DFT results

Calculations on the gas-phase reaction GaMe3(OH2) → GaMe3 + H2O with a collision-limit estimate on CCSD(T)//PBE0-D3(BJ) (remark: not checked against measurements; at the collision or kT/h limit) yield a log10 of an upper bound on the high-pressure rate constant in s⁻¹ (400 °C) of 13.1.
Calculations on the reaction Si-H + H2 → Si-H + H2 of one molecule with one Si-H bond in hydrogenated amorphous silicon, with 10% H (modelled as H12Si108) (at one 1.5 Å bond picked for a low transition state, with the attacked Si bonded to 1 H and 3 Si, and the leaving H to 1 Si) with rev-vdW-DF2 on r2SCAN+rVV10 geometries (remark: barely checked against measurements; a learned potential made the glass; other bonds change too; probably about 0.2 eV too low, to judge by coupled cluster on molecules; the highest of 2 saddles; a higher saddle may lie on the way) yield an activation barrier (from the molecule's lowest state beside the bond) of 0.66 eV.
Calculations on a 5-layer stack of BN in Ab Bc Ab Bc Ca stacking (stacking notation starts at the bottom, capitals mark anions) with rev-vdW-DF2 with spin-orbit coupling (remark: not checked against measurements) yield a mean electrostatic potential at layer 2's atoms minus layer 1's (from the bottom) of 157.0 mV, a mean electrostatic potential at layer 3's atoms minus layer 2's (from the bottom) of -128.9 mV, a mean electrostatic potential at layer 4's atoms minus layer 3's (from the bottom) of 134.9 mV and a mean electrostatic potential at layer 5's atoms minus layer 4's (from the bottom) of 108.1 mV.
Calculations on a Ru atom occupying an Al lattice site (Ru_Al) in In3AlAs4 in P-43m (alloy with ordered site occupancies) with G₀W₀@r2SCAN + r2SCAN+rVV10 relaxation energies (remark: spin-orbit coupling matters here, and is left out; less sure for a partly filled d or f shell; not converged with the cell's size; not checked against measurements) yield a transition level above valence band (+1/0) of 0.91 eV.
With transition-state theory on optB88-vdW//r2SCAN+rVV10, we obtain for the reaction O-H* + SiMe3(NHSiMe3) → O-SiMe3* + SiMe3(NH2) (SiMe3(NHSiMe3) = hexamethyldisilazane) on amorphous HfO2 surface bearing 6.7 OH groups per nm² (supercell area 1.19 nm², p_gas = 10 Pa) (remark: not checked against measurements; one patch of a glass that a learned potential made) a Arrhenius activation energy of desorption of the gaseous product (250 °C) of 0.91 eV and a log10 of the rate constant of desorption of the gaseous product in s⁻¹ (250 °C) of 10.2.
Calculations on gaseous AlMe3(NHMe2)⁺ (doublet, cation of: (dimethylamine)trimethylaluminium) with ωB97X-D3(BJ) yield a Hirshfeld charge on the Al atom of 0.53 e, a least positive Hirshfeld charge on one methyl ligand of -0.12 e, a most positive Hirshfeld charge on one methyl ligand of 0.24 e, a Hirshfeld charge on the dimethylamine ligand of 0.47 e, a Hirshfeld spin population on the Al atom of 0.12 and a lowest Hirshfeld spin population on one methyl ligand of 0.05.
Calculations on a random distribution of interstitial hydrogen in tantalum in Im-3m (N_defects/N_sites = 12.0/100) with GGA-PBEsol yield a density of states at the Fermi level of 1.0 states/(eV atom).
With HSE06 on r2SCAN geometries, we obtain for an O atom (bonded to 1 In, 1 Ga and 2 Zn; 2.68 Å from the defect) at interstitial H (charge -1; as H on metal; nearest metals Zn at 1.7 Å, In at 1.9 Å, Zn at 2.4 Å, In at 3.1 Å and Ga at 3.5 Å) in am-InGaZnO4 (remark: such values missed their lab check; a learned potential made the glass; usually not the lowest form at this charge) a quadrupole coupling C_Q of ¹⁷O of -2.06 MHz.
Calculations on Ta(NH3)Cl3* isomerization to Ta(HCl)(NH2)Cl2* on ε-TaN(10-11) (N termination) with rev-vdW-DF2 (remark: this method missed its lab check) yield an activation barrier from the adsorbed reactant of 2.15 eV.
With transition-state theory on rev-vdW-DF2//r2SCAN+rVV10, we obtain for the reaction C5H13O2Si* + H2 → C5H14O2Si + H* at a full inhibitor layer of trimethoxy(propyl)silane (bound by Si(nPr)(OMe)3 → SiC5H13O2* + CH2O* + ½ H2; 2.0 per nm²) on bare W(110) (1.48 nm² cell, gas at 10 Pa) (remark: r2SCAN+rVV10 missed its lab check on layers' densities and losses; a higher saddle may lie on the way; the reference surface relaxed to a lower form) a log10 of the rate constant of the reaction from the adsorbed state in s⁻¹ (250 °C) of 8.7, a log10 of the reverse rate constant in s⁻¹ (250 °C) of 12.4 and a log10 of the reaction probability per collision (250 °C) of -6.1.
Calculations on the bond scission of adsorbed Ru(C2H5)Cl(CO)3 that gives RuCl(CO)3* and C2H5* on the Al-terminated (100) surface of RuAl with harmonic transition-state theory on optB88-vdW//rev-vdW-DF2 (remark: the same calculation in rev-vdW-DF2 missed its lab check on barriers) yield a log10 of the forward rate constant in s⁻¹ (200 °C) of 7.6, a log10 of the forward rate constant in s⁻¹ (300 °C) of 8.7, a log10 of the forward rate constant in s⁻¹ (400 °C) of 9.5 and a log10 of the backward rate constant in s⁻¹ (300 °C, per site at unit coverages) of 1.5.
Calculations on interstitial Na in InAl7N8 in Cm (an ordered alloy) with DD-RSH-CAM (remark: a lower state may be missing; this method missed its lab check) yield a highest stable charge of 1 e and a lowest stable charge of 0.00 e.
Calculations on gaseous TaCl4(OtBu) (name: (tert-butoxo)tetrachlorotantalum) with ωB97M-V//ωB97X-D3(BJ) (remark: not checked against measurements; far from the other functionals) yield a vertical ionization energy of 10.60 eV.
With HSE06 on r2SCAN geometries, we obtain for an O atom (neighbours Ga at 1.83 Å (which has 4 O), Ga at 1.94 Å (5 O), In at 2.17 Å (5 O); 3.33 Å from the defect) at an O vacancy (charge +1; the missing O was bonded to 2 In and 2 Zn; nearest metals In at 1.9 Å, In at 2.3 Å, Zn at 2.3 Å, Zn at 2.4 Å and Zn at 3.4 Å) in amorphous In-Ga-Zn oxide (In:Ga:Zn = 1:3:2) (remark: not checked against measurements; a learned potential made the glass; this form is never the stable one in HSE06) an isotropic ¹⁷O hyperfine coupling of -44.7 MHz, a principal ¹⁷O hyperfine value (smallest in size) of -36.0 MHz, a principal ¹⁷O hyperfine value (middle in size) of -36.2 MHz and a principal ¹⁷O hyperfine value (largest in size) of -61.8 MHz.
With HSE, we obtain for the Si vacancy (V_Si) in beta-silicon nitride in P63/m (energetically preferred configuration in each charge state) (remark: not checked against measurements) a relaxation volume (charge 0) of -1.5 Å³.
With PBEsol + defect scattering theory, we obtain for a Pt atom occupying an Al lattice site (Pt_Al) in nickel monoaluminide in Pm-3m (remark: not checked against measurements) a residual resistivity in the dilute limit of 5.93 μΩ cm per at.%.
With r2SCAN+rVV10//rev-vdW-DF2, we obtain for SiCl3I on the Si-terminated (021) facet of TiSi2 in the C49 structure (axis convention a < c < b) (remark: the same calculation in rev-vdW-DF2 missed its lab check) an adsorption energy (negative if bound) of -0.44 eV and a formation energy (against HCl(g), SiH4(g), HI(g) and H2(g)) of -3.58 eV.
Calculations on the reaction O-[C3H9Si]* + MoO2Cl2 → O-MoOCl2(O[C3H9Si])* at a full inhibitor layer of (diethylamino)trimethylsilane (bound by SiMe3(NEt2) + H* → SiC3H9* + C4H11N; 2.8 per nm²) on amorphous SiO2 surface bearing 4.1 OH groups per nm² (surface cell area 1.45 nm²) with optB88-vdW//r2SCAN+rVV10 (remark: not checked against measurements; one patch of a glass that a learned potential made; the slab has a lower form) yield a transition-state energy (relative to the separated reactants) of 0.82 eV, an activation barrier (from the adsorbed state) of 1.43 eV and a reaction energy (from the separated reactants to the adsorbed products) of -0.30 eV.
With ωB97M-V//ωB97X-D3(BJ), we obtain for gas-phase SiH3⁺ formation via e⁻ + Mg(SiH3)2 → Mg(SiH3) + SiH3⁺ + 2e⁻ (remark: not checked against measurements) a thermochemical threshold energy at 0 K of 10.53 eV.
Calculations on CH3C(CH2)CH3* on Rh(111) with rev-vdW-DF2 yield a shortest bond from adsorbate C to surface Rh of 2.13 Å and a longest C-C bond length within the adsorbate of 1.51 Å.
With r²SCAN, we obtain for the Si-F complex (substitutional Si and off-center substitutional F on two Al sites) in aluminum in Fm-3m (2.59 Å pair in a 108-site cell, parent sites 2.82 Å apart, no host atom common to both first shells, F–Al coordination number 2) a change in the relaxation volume on pairing of 2.3 Å³, a largest displacement of a host atom of 0.12 Å, a Bader charge of Si of -1.93 e, a shortest Si-Al distance of 2.57 Å, a displacement of Si off the lattice site of 0.45 Å and a Bader charge of F of -1.00 e.
Calculations on an As atom occupying a Ga lattice site (As_Ga) in beta-gallium oxide in C2/m (octahedral Ga site, +2 charge state, free-carrier scattering neglected, defect concentration 1×10²⁰ cm⁻³) with r2SCAN + T-matrix and Boltzmann transport (remark: this method missed its lab check on dopants that give free carriers; the defect's scattering is probably a little low; the longest shear waves are probably too slow) yield a mean phonon-defect scattering rate (1 THz) of 0.12 ns⁻¹.
Calculations on the isolated neutral H–Xe diatomic system (lowest-energy state found, with respect to the isolated atoms) with scalar-relativistic Hartree-Fock (remark: not checked against measurements) yield an interaction energy (0.25 Å apart) of 722.1 eV, an interaction energy (0.3 Å apart) of 487.7 eV, an interaction energy (0.35 Å apart) of 340.4 eV, an interaction energy (0.4 Å apart) of 245.8 eV, an interaction energy (0.45 Å apart) of 183.3 eV and an interaction energy (0.5 Å apart) of 140.5 eV.
Calculations on the gas-phase silylation reaction RhCl(CO)2 + SiH2Cl2 → Rh(SiHCl2)(CO)2 + HCl with r2SCAN-D4//ωB97X-D3(BJ) (remark: not checked against measurements; a lower saddle may exist) yield a transition-state enthalpy at 298 K (relative to the separated reactants, singlet path, step 2 of 2) of -11.3 kJ/mol.